[CH3][N]1[SiH]2[N]([CH3])[C]12[CH3] adsorbed on Ir(111) was studied in rev-vdW-DF2 (remark: a pose with a barely broken bond is lower; some starts fell apart, so it may be short-lived), where its Si–H bond length in the adsorbate equals 1.49 Å, its Si–C bond length in the adsorbate equals 2.33 Å and its C–C bond length in the adsorbate equals 1.52 Å.
Within rev-vdW-DF2, the adsorption system SiHOC(CH3)(CHC(CH3)(O)) on ruthenium (10-11) (remark: some starts fell apart, so it may be short-lived) is found to have a Si–H bond length in the adsorbate of 1.50 Å.
Within rev-vdW-DF2, SiHOC(CH3)(CHC(CH3)(O)) on an IrSi(011) surface with an outermost Si layer (Miller indices for b < a < c) is found to have a Si–H bond length in the adsorbate of 1.49 Å.
SiHOCH(CH3)2/C49-TiSi2(021) (Si-terminated, a < c < b) was studied in rev-vdW-DF2 (remark: the surface itself rearranges), where its Si–H bond length in the adsorbate equals 1.50 Å.
SiH3Br* on Si-terminated TaSi2(10-12) was studied in rev-vdW-DF2, where its Si–H bond length in the adsorbate equals 1.49 Å and its Si–Br bond length in the adsorbate equals 2.25 Å.
cyclo[C(CH2CH3)(SiH)CHCHCHCH] adsorbed on Ni-terminated δ-Ni2Si(100) (axes b < a < c) was studied in rev-vdW-DF2, where its Si–H bond length in the adsorbate equals 1.79 Å.